DFT results

Task: estimate the r2SCAN result for Ga on Zn's site next to Mg on Zn's site in InGaZnO4 in P2/m (Ga and Zn ordered in rows, charge +1, atom: Mg with 5 O at 1.96 to 2.20 Å, part of the defect).
Answer: Mg Bader charge q (ground state) 1.67 e

Task: estimate the r2SCAN result for LiAg₂Al in Fm-3m (remark: not checked against measurements).
Answer: specific Sharvin conductance, (001) plane 0.853 ×10¹⁵ S/m², specific Sharvin conductance, (110) plane 0.842 ×10¹⁵ S/m², specific Sharvin conductance, (111) plane 0.870 ×10¹⁵ S/m² and average Sharvin conductance per unit area over all plane orientations 0.855 ×10¹⁵ S/m²

Q: What does r²SCAN+rVV10 give for the reaction N-H* + Ru(C6H6)(chd) → N-Ru(chd)(C6H6·H)* (Ru(C6H6)(chd) = (benzene)(1,3-cyclohexadiene)ruthenium) on AlN(0001) fully covered by NH₂ and NH₃ in a 3:1 ratio, one per top Al site (1.00 nm² of surface per supercell) (remark: the polar slab has an unscreened field)?
A: The product-state length of the newly formed H–C bond is 1.10 angstrom and the product-state length of the newly formed Ru–N bond is 2.06 angstrom.

Task: estimate the detailed balance with unit sticking on optB88-vdW//rev-vdW-DF2 result for Mo(CO)₆ on Si-terminated tetragonal MoSi₂(112) (remark: the same calculation in rev-vdW-DF2 missed its lab check on binding energies; some starts fell apart, so it may be short-lived).
Answer: log₁₀ of the desorption rate coefficient in s⁻¹ at 200 °C 11.9, log₁₀ of the desorption rate coefficient in s⁻¹ at 300 °C 13.0 and log₁₀ of the desorption rate coefficient in s⁻¹ at 400 °C 13.7

Task: estimate the scalar-relativistic PBE0 result for a homonuclear pair of neutral silicon atoms in isolation (lowest state identified, spin-unrestricted SCF) (remark: unlike r2SCAN's).
Answer: excess of α over β electrons at an interatomic distance of 0.125 Å 2

Q: What does PBEsol give for wurtzite ZnO with Be on 25% of the cation sites ((0001) film at -1% biaxial strain, one quasi-random Zn36Be12O48 cell) (remark: not checked against measurements)?
A: The open-circuit LA velocity along c, v_L^D is 6.99 km s⁻¹.

Task: estimate the PBE0-D3(BJ) on r²SCAN+rVV10 geometries result for the reaction Si-H + H2 → Si-H + H2 of one molecule with one Si-H bond in amorphous hydrogenated silicon with 10 at.% hydrogen content (simulated as H₁₂Si₁₀₈) (minimum from a search over such bonds) (remark: the same calculation in r2SCAN+rVV10 missed its lab check on reaction energies; a learned potential made the glass; some cells of the glass have a lower form; an exchange, so it measures only a rearrangement of the glass).
Answer: E(reacted glass) + E(gas-phase by-product) − E(pristine glass) − E(gas-phase reactant) 0.00 eV

Task: estimate the r²SCAN+rVV10 result for a neutral As atom on Si's site in H-covered Si(001)-2×1, strained by +3.0% in its plane (2.51 nm² cell).
Answer: mean distance from arsenic in the sixth atomic layer to its bonded host neighbours 2.45 angstrom, mean length of the As atom's bonds to the host (in the ninth atomic layer) 2.45 Å and mean length of the As atom's bonds to the host (in the top atomic layer, without that site's H) 2.45 Å

Task: estimate the r²SCAN+rVV10 with HSE06 band edges result for an interstitial Ru atom in 2H-MoSe₂ in P6₃/mmc (under the most favourable growth conditions for the dopant, Δμ_Ru = -0.09 eV relative to the elemental phase) (remark: a lower state may be missing; not checked against measurements).
Answer: formation energy at the VBM for charge state +2 2.53 eV, formation energy at the VBM for charge state +1 2.96 eV, formation energy at the VBM for charge state 0 3.45 eV, formation energy at the VBM for charge state -1 4.28 eV, formation energy at the VBM for charge state -2 5.40 eV and formation energy for E_F in the middle of the band gap 3.45 eV

Task: estimate the PBEsol result for TiO₂ in the rutile structure ((111) film clamped to the lattice of RhO2, space group C2/m, the ideal rutile cell's axes a ≤ b, single domain at 0 K and fixed strain) (remark: the same calculation in r2SCAN+rVV10 missed its lab check; its symmetry isn't settled; undoped rutile TiO2 comes out much too soft).
Answer: out-of-plane dielectric constant between fields of ±1 MV/cm 397, field-induced polarization perpendicular to the film at 1 MV/cm 35.05 μC/cm² and energy-storage density W at 1 MV/cm normal to the film 16.18 J/cm³

Q: What does HSE06 on r²SCAN geometries give for an O atom (neighbours Zn at 1.88 Å (which has 4 O), Zn at 2.04 Å (4 O), In at 2.24 Å (6 O), In at 2.25 Å (5 O); 2.37 Å from the defect) at interstitial H (charge 0; as H on metal; nearest metals Zn at 1.8 Å, Zn at 2.0 Å, In at 2.3 Å, In at 3.0 Å and Zn at 3.1 Å) in a-InZnO (In:Zn = 1:3) (remark: a learned potential made the glass; the structure isn't a minimum in HSE06; this form is never the stable one in HSE06)?
A: The s-channel spin population in the atom's projector augmented-wave sphere is 0.004 electrons and the p component of the local spin magnetization in the PAW sphere is 0.068 electrons.

Task: estimate the transition-state theory on ωB97M-V//r²SCAN+rVV10 result for the reaction NH3(g) → NH2* + H* (dissociative adsorption; NH2 goes to the Ga atom and H to the N atom) at two bonded surface atoms (bare Ga and bare N) on unpassivated clean GaN(11-20) surface (slab model with a 1.14 nm² lateral cell) (remark: r2SCAN+rVV10 missed its lab check on barriers).
Answer: log10 of the gas-surface reaction rate in s⁻¹ per free site at a reactant gas pressure of 1 Torr and 700 °C 3.7, log10 of the gas-surface reaction rate in s⁻¹ per free site at a reactant gas pressure of 1 Torr and 900 °C 3.6, log10 of the gas-surface reaction rate in s⁻¹ per free site at a reactant gas pressure of 1 Torr and 1100 °C 3.5, log10 of the rate coefficient in s⁻¹ for crossing the barrier out of the adsorbed state at 700 °C 6.3, log10 of the rate coefficient in s⁻¹ for crossing the barrier out of the adsorbed state at 900 °C 7.5 and log10 of the rate coefficient in s⁻¹ for crossing the barrier out of the adsorbed state at 1100 °C 8.4

Q: What does r²SCAN+rVV10 give for wurtzite-phase Zn₀.₆₇Mg₀.₃₃O in which sulfur occupies 4.17% of the anion positions (zero stress, one Zn₃₂Mg₁₆O₄₆S₂ special quasirandom structure (SQS)) (remark: not checked against measurements)?
A: The piezoelectric coupling coefficient k_t^2 is 12.9 %.

Q: What does transition-state theory on RPBE//r²SCAN+rVV10 give for the reaction HfCl4 → HfCl3* + Cl* (dissociative adsorption) on RuO₂(110) surface without adsorbates (slab model with a 1.18 nm² lateral cell) (remark: r2SCAN+rVV10 missed its lab check on barriers; a higher saddle may lie on the way; its electronic state is in doubt; r2SCAN+rVV10's magnetism here may be an artefact)?
A: The log10 of the rate coefficient in s⁻¹ for crossing the barrier out of the adsorbed state at 100 °C is 11.0, the log10 of the rate coefficient in s⁻¹ for crossing the barrier out of the adsorbed state at 200 °C is 11.5, the log10 of the rate coefficient in s⁻¹ for crossing the barrier out of the adsorbed state at 300 °C is 11.8 and the log10 of the rate coefficient in s⁻¹ for crossing the barrier out of the adsorbed state at 400 °C is 12.0.

Task: estimate the LAK on r²SCAN geometries result for an O atom (bonded to 2 Ga and 1 Zn; 2.66 Å from the defect) at interstitial H (charge -1; as H on metal; nearest metals Ga at 1.5 Å, Zn at 1.7 Å, Ga at 2.9 Å, Ga at 3.3 Å and Ga at 3.4 Å) in amorphous In-Ga-Zn-O (In:Ga:Zn = 1:4:1) (remark: such values missed their lab check; a learned potential made the glass; usually not the lowest form at this charge).
Answer: oxygen-17 quadrupolar coupling C_Q 4.27 MHz

Task: estimate the r2SCAN result for an In atom (with a share of the trapped electrons; neighbours O at 2.07, 2.13, 2.17 and 2.34 Å; nearest metal Ga at 2.88 Å; 1.51 Å from the defect) at an O vacancy (charge 0; the missing O was bonded to 2 In and 1 Ga; nearest metals In at 1.5 Å, In at 1.8 Å, Ga at 1.9 Å, Ga at 3.5 Å and In at 3.6 Å) in a-InGaO (In:Ga = 2:1) (remark: not checked against measurements; a learned potential made the glass; with the core hole its sign may differ).
Answer: initial-state indium 1s core-electron binding energy minus its mean value in the film without defects -0.10 eV and In 1s BE shift (initial state only, same atom, defective minus pristine) 0.48 eV

Task: estimate the r²SCAN+rVV10 result for a C atom (in C2H6ClSi; bonded to 3 H and Si; one of 2 alike) of reacted SiMe2Cl2 (split into C2H6ClSi (on Al and Ni) and Cl (on Al and Ni)) on clean (110)-oriented NiAl surface (adsorption density 1.08 nm⁻²) (remark: other products may be lower).
Answer: C-H bond distance 1.09 angstrom, C-Si bond distance 1.88 angstrom and z − z(top heavy atom of the adsorbate-free surface) 3.2 angstrom

Q: What does r2SCAN give for Hf-site Ba in monoclinic HfO₂ in P2₁/c (N↑ − N↓ equivalent to 1 μB at q = +1 and 0 μB at q = 0)?
A: The generalised configuration coordinate offset ΔQ between the +1 and 0 charge states is 2.70 amu^½ Å and the maximum ionic displacement between the +1 and 0 charge states is 0.25 angstrom.

Q: What does HSE06-D3//r²SCAN+rVV10 give for TaBr₅ bound to hydroxylated α-Al₂O₃(0001), areal density of bridging OH 15.3/nm² (molecular adsorbate, areal density 0.73 nm⁻²) (remark: not checked against measurements; at best metastable, as a reacted form is lower in r2SCAN+rVV10; a bond of the surface opens)?
A: The E_ad (negative values indicate attraction to the surface) is -1.57 eV.

Q: What does rev-vdW-DF2 give for an ordered monolayer of the thiol C10H5F17S (R-SH → RS* + ½ H2, R = 1H,1H,2H,2H-perfluorodecyl) on bare (111)-oriented copper surface (coverage 3.64 molecules nm⁻², 2 per surface cell) (remark: without the metal adatoms that real thiolates bind)?
A: The tail gauche bond count is 1 per cell, the average number of bonds formed with the substrate is 3 per molecule and the mean d(S_mol–Cu_surf) is 2.48 angstrom.

Q: What does optB88-vdW//rev-vdW-DF2 give for CH₃N(CH)NH₂ on Ru(0001) (remark: the same calculation in rev-vdW-DF2 missed its lab check)?
A: The formation energy E_f with respect to gaseous CH₄, NH₃ and H₂ is 2.20 eV.

Task: estimate the BEEF-vdW on rescaled rev-vdW-DF2 geometries result for Ni in place of one Rh atom 2.3 Å below the Al/Rh-terminated RhAl(110) surface (remark: the same calculation in rev-vdW-DF2 missed its lab check on pure metals).
Answer: E_sub (Ni replacing Rh, vs. solid Rh and FM solid Ni) 0.92 eV and segregation energy E_seg with respect to the same type of site at a depth of 4.3 Å (negative if this site is favoured) -0.19 eV

Q: What does PBEsol give for HfO₂:Al,Nb (3.12 and 3.12 cat%, respectively) in the monoclinic P21/c phase (zero stress, one Hf₃₀AlNbO₆₄ special quasirandom structure (SQS)) (remark: not checked against measurements)?
A: The shortest pseudocubic lattice parameter is 5.083 angstrom, the b_pc (a_pc ≤ b_pc ≤ c_pc) is 5.151 angstrom and the max(a_pc, b_pc, c_pc) is 5.269 angstrom.

Task: estimate the RPBE//rev-vdW-DF2 result for Mo(N(CH₃)₂)* → Mo* + N(CH₃)₂* on the Si-terminated Mo₅Si₃(110) surface.
Answer: forward barrier E_a,fwd, referenced to the adsorbed reactant 1.55 eV

Task: estimate the HSE06 (partly with r²SCAN force constants) + T-matrix and Boltzmann transport result for Ga-site Cd in GaAs (defects of charge -1 at 1 × 10²⁰ cm⁻³, no scattering by free electrons or holes) (remark: the same calculation in r2SCAN missed its lab check on dopants that give free carriers; the defect's scattering is probably a little low).
Answer: ⟨τ_ph-def⁻¹⟩ at 0.5 THz (IFC perturbation only) 0.012 ns⁻¹, ⟨τ_ph-def⁻¹⟩ at 1 THz (IFC perturbation only) 0.24 ns⁻¹, ⟨τ_ph-def⁻¹⟩ at 1.5 THz (IFC perturbation only) 3.5 ns⁻¹, ⟨τ_ph-def⁻¹⟩ at 2 THz (IFC perturbation only) 66 ns⁻¹, ⟨τ_ph-def⁻¹⟩ at 3 THz (IFC perturbation only) 32 ns⁻¹ and ⟨τ_ph-def⁻¹⟩ at 4 THz (IFC perturbation only) 0.99 ns⁻¹

Q: What does r²SCAN-D4//ωB97X-D3(BJ) give for the gas-phase dissociative ionization e⁻ + nacnac → CH3NCCHC(CH3)NCH3 + CH3⁺ + 2 e⁻ (parent molecule: the neutral radical of the N,N'-dimethyl-2,4-pentanediiminato ligand) (remark: not checked against measurements)?
A: The reaction threshold energy from thermochemistry at 0 K is 11.77 eV.

Q: What does r²SCAN-D4//ωB97X-D3(BJ) give for the O-loss channel forming IrF₂⁻ in DEA to gaseous IrOF₂ (remark: not checked against measurements)?
A: The reaction threshold energy from thermochemistry at 0 K is 2.05 eV.

Q: What does ωB97M-V//ωB97X-D3(BJ) give for the gas-phase dissociation AlCl(NMe2)2⁺ → Al(NMe2)2 + Cl⁺ (remark: not checked against measurements)?
A: The energy of dissociation at 0 K is 10.43 eV.

Measurements on InP (F-43m) find a defect level above the valence band of 0.32 eV (for Co, deep acceptor) and a defect level above the valence band of 0.3 eV (for Co, deep acceptor, approximate).
Q: What does r²SCAN+rVV10 with HSE06 band edges give for In-site Co in InP (remark: less sure for a partly filled d or f shell; this method missed its lab check)?
A: The charge-state transition level (-/0) referenced to the VBM is 0.19 eV and the charge-state transition level (-/0) under the CBM is 1.22 eV.

Task: estimate the ωB97M-V//ωB97X-D3(BJ) result for the gas-phase dissociation SiH3(CH2Ph)⁺ → SiH2(CH2Ph)⁺ (rearranged) + H (remark: not checked against measurements).
Answer: energy of dissociation at 0 K 1.89 eV

Task: estimate the r²SCAN+rVV10 result for Si(100) 2×1 with both atoms of every dimer bearing one H, after 0.8 HF per nm² have adsorbed (periodic surface cell, 1.18 nm² in area) (remark: a rebuilt layer, which a real surface needn't reach; from a provisional projection).
Answer: mean ICOHP per H–Si bond, added H with 1 Si neighbours -5.99 eV and mean H-Si bond order (ICOBI) for added H bonded to 1 Si 0.94

Q: What does r2SCAN give for interstitial Cu in 4H-SiC in P63mc (4H polytype, charge +1)?
A: The avg. Bader charge (4 C sites, 2.0 Å from defect center) is -2.63 e, the avg. Bader charge (6 Si sites, 2.3 Å from defect center) is 2.72 e and the avg. Bader charge (5 C sites, 3.6 Å from defect center) is -2.77 e.